Calculated properties

rhombohedral TaC (space group R-3m) by DFT-PBEsol → DOS within ~0.2 eV of EF 0.298 states/eV per atom, average Fermi velocity 3.070 10⁵ m/s
In2GaAs2Sb (space group P-3m1), -2.4% biaxial strain in the (0001) plane, other dimensions held by MACE-MPA-0 (machine-learned potential) (remark: without LO-TO splitting) → highest Γ-point phonon frequency 143 cm-1